Computed values

Within PBEsol on r²SCAN+rVV10 geometries, substitutional N_O defect at the (010) 180° domain wall of Pca2_1 Hf0.5Zr0.5O2 (with the tetragonal pattern kept and the polar layers in register, cations ordered in planes that alternate along c, charge -1, defect at (0.25, 0.75, 0.25) of the non-polar parent's cell, 3-fold O site, one defect per 53 Å² of wall, wall moving with oxygen staying in its cation tetrahedron) (remark: not checked against measurements; the wall slides freely from some places; uncorrected for its images' field, which can attract the wall) is found to have an overall activation energy for the domain wall to cross the defect, easier direction of 0.400 eV and an overall barrier to wall passage through the defect, higher-barrier direction of 0.423 eV.
HfO2:Ca (3.12 cat%) in the monoclinic P21/c phase with compensating V_O on 1.56% of sites (clamped to the polar phase's (111) plane at -2% biaxial strain, in its own lowest orientation, one quasi-random Hf31CaO63 cell) was studied in GGA-PBEsol (remark: not checked against measurements; the monoclinic phase is strongly distorted), where its mean strain-clamped static permittivity, electronic plus ionic equals 20.9, its clamped out-of-plane static permittivity, long axis ≈55° and twofold axis ≈55° from the film normal, normal within its acute angle equals 20.3, its direction-averaged optical permittivity equals 4.88, its lowest principal static dielectric constant at constant strain equals 15.6, its intermediate principal clamped static permittivity ε^S equals 20.4 and its largest principal static relative permittivity ε^S equals 26.6.
the reaction Al(C2H5)(acac)* → Al(acac)* + C2H5* on Al/Ir-terminated IrAl(110) (acac: acetylacetonate) was studied in rev-vdW-DF2 (remark: this method puts whole depositions too far uphill), where its ΔE_rxn (species adsorbed separately) equals 0.17 eV.
Within r²SCAN ΔSCF, interstitial germanium (Ge_i) in diamond cubic Si (charge +2, atom: Ge with 10 Si at 2.50 to 2.79 Å, part of the defect) (remark: such values missed their lab check; one k-point can split like atoms by about 0.3 eV) is found to have a Ge 2p binding energy minus that of germanium substituting for silicon in charge state 0 of 1.71 eV, a Ge 2p initial-state CLS vs. Ge_Si (q = 0) of 1.72 eV and a final-state screening term in ΔEB(Ge 2p) relative to Ge_Si(q = 0) of -0.01 eV.
The etch step CH2F2(g) → CH2F (on 1 Mg and 1 O) + F (on 1 Mg) (CH2F2 breaking its C-F bond) on MgO(100) (clean surface) (1.41 nm² cell) was studied in r²SCAN+rVV10, where its shift in the cell's outward dipole moment in the adsorbed-product state, referenced to the surface before the step equals -0.59 e Å.
A surface Mo atom (bonded to O and 10 Mo, and to Cl of the adsorbate; 1.1 Å below the adsorbate-free surface's top heavy atom; one of 2 alike) beside reacted SiCl4 (split into Cl3Si (on O) and Cl (on Mo)) on O-covered Mo(110) (0.50 ML, threefold sites, 2×1) (coverage 0.89 per nm²) was studied in r²SCAN ΔSCF on r²SCAN+rVV10 geometries (remark: its lab check passed, but had no case like this; other products may be lower), where its EB(Mo 3d5/2) (EF = 0, calibrated to one experimental line) equals 228.11 eV, its Mo 3d5/2 CLS relative to the substrate component equals 0.21 eV, its initial-state part of BE(Mo 3d5/2) − BE(substrate Mo 3d5/2) equals 0.36 eV and its final-state contribution to the Mo 3d5/2 core-level shift relative to the substrate peak equals -0.15 eV.
Within RPBE at r²SCAN's lattice, a substitutional niobium impurity at the zirconium site complexed with interstitial hydrogen (Nb_Zr–H_i) in baddeleyite (ZrO2) (charge -1, C1 symmetry) is found to have a bond length r(H–Nb) in the defect centre of 1.792 Å.
Within HSE, a near-interface Si dangling bond with three Si back-bonds at Al2O3/Si(001) (0.9 Å into the Si from interface 1, the upper (001) face of Si against Al2O3, total charge +1, reaction: Si-H + H in a bond of the channel → bare Si + H2) (remark: one path at one site in one model; an end point may not be fully relaxed; the path dips below its end; this method missed its lab check) is found to have a product-state energy referenced to the neutral dangling bond alone, gaseous H2 and a hole at the valence band edge of Si of 0.30 eV.
An O atom (bonded to C; one of 4 alike) of intact adsorbed W(CO)6 on bare, unpassivated (110) NiAl (coverage 1.08 per nm²) was studied in r²SCAN ΔSCF on r²SCAN+rVV10 geometries (remark: its lab check passed, but had no case like this; at best metastable, as a reacted form is lower), where its EB(O 1s) (EF = 0, calibrated to one experimental line) equals 532.66 eV.
Within transition-state theory on rev-vdW-DF2//r²SCAN+rVV10, the reaction HfCp(NMe2)3 → C11H22HfN3* + H* (by C-H scission; HfCp(NMe2)3 = (cyclopentadienyl)tris(dimethylamido)hafnium) at a full inhibitor layer of methanesulfonic acid (bound by MeSO3H → CH3SO3* + ½ H2; 6.1 per nm²) on clean W(110) surface (1.48 nm² cell, gas at 10 Pa) (remark: not checked against measurements; an inhibitor lifts off the surface, over an unknown barrier; an unconfirmed saddle; includes a rearrangement of the surface; the inhibitors move aside, over an unknown barrier; with estimated vibrations) is found to have an Ea(from adsorbed state, 250 °C) in the Arrhenius rate law of 1.16 eV, a base-10 logarithm of the unimolecular rate constant from the adsorbed state in s⁻¹ at 250 °C of -3.0 and a lg of the reactive collision probability at the surface at 250 °C of -16.2.
Within r²SCAN, NiRhP (nickel rhodium phosphide) (space group P4/nmm) (r2SCAN structure) is found to have a Sharvin conductance per unit area through the (001) plane of 0.224 ×10¹⁵ S/m², a Sharvin conductance per unit area through the (100) plane of 0.255 ×10¹⁵ S/m², a Sharvin conductance per unit area through the (110) plane of 0.244 ×10¹⁵ S/m², a Sharvin conductance per unit area through the (101) plane of 0.242 ×10¹⁵ S/m² and a Sharvin conductance per unit area through the (111) plane of 0.241 ×10¹⁵ S/m².
Within DD-r²SCAN, interstitial Ru in α-Al2O3 (space group R-3c) (net spin 1 μB at charge -1 and 0 μB at charge -2) (remark: one charge is never the lowest (negative U); such values missed their lab check) is found to have a relaxation energy in charge state -1, from the equilibrium geometry of charge state -2 of 1.81 eV, a HR factor, q = -1, starting at the q = -2 geometry of 53, an effective vibrational quantum ħΩ at charge -1 along the generalized coordinate Q between charge states -1 and -2 of 28 meV, a relaxation energy in charge state -2, from the equilibrium geometry of charge state -1 of 1.92 eV, a HR factor, q = -2, starting at the q = -1 geometry of 45 and an effective vibrational quantum ħΩ at charge -2 along the generalized coordinate Q between charge states -1 and -2 of 37 meV.
the gas-phase ion-pair formation e⁻ + B(OMe)3 → B(OMe)2⁺ + OCH3⁻ + e⁻ was studied in PBE0-D3(BJ)//ωB97X-D3(BJ) (remark: not checked against measurements), where its thermochemical onset at 0 K equals 10.23 eV.
Within r²SCAN, an O atom (bonded to 4 In; 3.83 Å from the defect) at an O vacancy holding two H (charge 0; as two H on metals; the missing O was bonded to 3 In and 1 Zn; nearest metals Zn at 2.1 Å, In at 2.2 Å, In at 2.3 Å, In at 2.5 Å and Zn at 3.1 Å) in amorphous In-Ga-Zn oxide (In:Ga:Zn = 4:2:3) (remark: such values missed their lab check; a learned potential made the glass) is found to have a ¹⁷O quadrupolar coupling constant C_Q of -3.27 MHz and an EFG asymmetry parameter η of 0.32.
a Mo monomer on Ag(111) (unreacted with the surface) was studied in GGA-PBEsol (remark: the same calculation in r2SCAN+rVV10 missed its lab check), where its single-atom adsorption strength relative to the gas-phase atom (higher = more strongly bound) equals 2.24 eV.
Within rev-vdW-DF2, the band of the Si-N stretch of NH2 bonded to Si (mixed with the motion of the slab's own bonds; rock of NH2 bonded to Si; one mode per cell) at the reacting site after the step N-MoF5* + N2H4 → N-MoF4(NHNH2)* + HF (earlier: MoF6 binds at N-H and loses F as HF; one surface proton had also moved) on β-phase Si3N4 (0001) surface with areal densities of 6.0 NH2/nm² and 6.0 NH/nm² (1.5 nm² cell) (remark: such values missed their lab check in r2SCAN+rVV10; the product may have lower forms) is found to have a harm. freq. of 876 cm⁻¹.
Within r²SCAN-D4//PBE0-D3(BJ), the gas-phase reaction SbH2(NiPr2) → SbH3 + iPrN=CMe2 (remark: not checked against measurements) is found to have a molar enthalpy of reaction, Δ_rH_m, at 298 K of 36.0 kJ mol⁻¹.
Within scalar-relativistic MP2, a neutral P atom interacting with a neutral Ga atom in vacuum (lowest electronic state found, classical scattering by the repulsive part of the potential, by centre-of-mass energy) (remark: not checked against measurements) is found to have a momentum transfer cross-section σmt at a collision energy of 100 eV of 3.09 Å², a momentum transfer cross-section σmt at a collision energy of 300 eV of 1.82 Å², a momentum transfer cross-section σmt at a collision energy of 1000 eV of 0.951 Å² and a momentum transfer cross-section σmt at a collision energy of 3000 eV of 0.445 Å².
Within B2GP-PLYP-D3(BJ)//ωB97X-D3(BJ), the gas-phase dissociative electron attachment e⁻ + MoCp2(OH)2 → MoCp2(OH)⁻ + OH (remark: not checked against measurements) is found to have a thermochemical onset at 0 K of 2.20 eV.
O-vacancy defect near the interface between Si4O5N2 and Si(001) (2.7 Å into the amorphous Si4O5N2 from interface 2, at a site bonded to 2 Si, Fermi level at the VBM of Si, against O2 molecules) was studied in HISS (remark: one site in one model; a lower state of another sort isn't counted; not checked against measurements), where its formation energy (q = +2) equals 6.83 eV.
Within r²SCAN+rVV10, a single Zr adatom on bare TiN(100) (remark: this method missed its lab check on metal adatoms; the program warned about an electronic state) is found to have an adatom binding energy relative to the free atom (negative = bound) of -3.481 eV.
Within HSE, N on S's site in free-standing monolayer 1T-HfS2 (remark: depends on the cell's size; a lower bound, as the guest's own compounds aren't counted; not checked against measurements) is found to have an energy of formation when neutral, hafnium-rich, taking nitrogen from N2 gas of -0.44 eV and an energy of formation when neutral, sulfur-rich, taking nitrogen from N2 gas of 2.22 eV.
Within r²SCAN+rVV10, initially bare Al(100), after adsorbing 18.9 H per nm² (1.27 nm² cell) (remark: from a provisional projection) is found to have a bond-averaged H-Al ICOHP for added H atoms with Al coordination number 2 of -3.18 eV and a ⟨ICOBI⟩(H–Al), added H, CN_Al = 2 of 0.39.
Within ωB97M-V//ωB97X-D3(BJ), the process CS(g) + e⁻ → C⁺(g) + S(g) + 2e⁻ (remark: not checked against measurements) is found to have a thermochemical onset at 0 K of 18.65 eV.